First-principles data

CH2CNC adsorbed on CH-precovered Ru(0001) with 7.9 CH per nm², 1.02 nm² cell by RPBE//rev-vdW-DF2 (remark: the same calculation in rev-vdW-DF2 missed its lab check on clean surfaces; the layer rearranges into a lower form than its reference) => formation energy relative to CH4(g), NH3(g) and H2(g) 5.67 eV, change in adsorption energy relative to the clean surface (positive = weaker binding) 0.49 eV